Within r²SCAN, tetragonal Fe₈B₃C [No. 89] (remark: doubtful) is found to have a bulk modulus of 244 GPa.

trigonal TiMoP₂ [No. 164] was studied in HSE06 (remark: without LO-TO splitting), where its highest-frequency Γ mode without LO–TO splitting equals 429 cm⁻¹.

rhombohedral Mg₂Zn₃Se₂Te₃ [No. 160] was studied in LDA, where its formation enthalpy equals -0.66 eV/atom.

rhombohedral Cd₆MgTe₇ [No. 160] was studied in PET-OMat-S (machine-learned potential), where its mean atomic volume equals 36.1 Å3/atom.

Within WC, tetragonal AuCuHgSnS₄ [No. 82] is found to have a formation enthalpy of -0.24 eV/atom.

monoclinic CoAsO₄ [No. 12] (under 2 GPa) was studied in MACE-MPA-0+D3(BJ) (machine-learned potential), where its lowest q = 0 optical phonon frequency ν_opt (minus sign if imaginary) equals 190.6 cm⁻¹.

Within GGA-PBEsol, trigonal KLiPdF₆ [No. 149] is found to have a mean atomic volume of 15.2 Å3/atom.

Sr2Cd2SiGe [P4mm] was studied in HSE06, where its electronic density of states near the Fermi level (within about 0.2 eV) equals 0.159 states/eV per atom.